Calculated properties

Cu3Mg2SbO6 (space group R-3c), 600 K / r2SCAN meta-GGA / κL 6.4 W m⁻¹ K⁻¹ / lattice thermal conductivity without isotope scattering 6.5 W m⁻¹ K⁻¹ / lattice thermal conductivity at a crystallite size of 100 nm 4.6 W m⁻¹ K⁻¹ / phononic thermal diffusivity 2.0 mm²/s / volumetric heat capacity at constant volume 3.24 MJ/(m³ K) / heat-capacity-weighted anharmonic linewidth (% of frequency) 3.1
CaSnWO6 (space group P-31c), 600 K / r2SCAN meta-GGA / κph ∥ a 3.1 W m⁻¹ K⁻¹ / b-axis lattice thermal conductivity 3.1 W m⁻¹ K⁻¹ / lattice part of the thermal conductivity along c 1.6 W m⁻¹ K⁻¹
KScH2As2O8 (space group C2/c), at 300 K / r2SCAN meta-GGA / κph ∥ a 0.98 W m⁻¹ K⁻¹ / b-axis lattice thermal conductivity 1.3 W m⁻¹ K⁻¹ / lattice part of the thermal conductivity along c 1.6 W m⁻¹ K⁻¹
NiGa2Te4 (space group P1), 600 K / r2SCAN+rVV10 / κph ∥ a 1.2 W m⁻¹ K⁻¹ / b-axis lattice thermal conductivity 1.2 W m⁻¹ K⁻¹ / lattice part of the thermal conductivity along c 1.4 W m⁻¹ K⁻¹
Rb2CaEuSb2 (space group P-4m2), at 300 K / r2SCAN+rVV10 / κph ∥ a 1.2 W m⁻¹ K⁻¹ / b-axis lattice thermal conductivity 1.2 W m⁻¹ K⁻¹ / lattice part of the thermal conductivity along c 0.79 W m⁻¹ K⁻¹
Ag2Al2Se3S (space group C2), at 300 K / r2SCAN meta-GGA / κph ∥ a 0.71 W m⁻¹ K⁻¹ / b-axis lattice thermal conductivity 0.70 W m⁻¹ K⁻¹ / lattice part of the thermal conductivity along c 0.63 W m⁻¹ K⁻¹
HfS2 (space group R-3m), 600 K / r2SCAN+rVV10 / κL 4.7 W m⁻¹ K⁻¹ / lattice thermal conductivity without isotope scattering 4.8 W m⁻¹ K⁻¹ / lattice thermal conductivity at a crystallite size of 100 nm 3.4 W m⁻¹ K⁻¹ / phononic thermal diffusivity 2.7 mm²/s / volumetric heat capacity at constant volume 1.78 MJ/(m³ K) / heat-capacity-weighted anharmonic linewidth (% of frequency) 6.5
CuZn2AlSe4 (space group I-42m), at 300 K / r2SCAN meta-GGA / κph ∥ a 8.2 W m⁻¹ K⁻¹ / b-axis lattice thermal conductivity 8.2 W m⁻¹ K⁻¹ / lattice part of the thermal conductivity along c 8.6 W m⁻¹ K⁻¹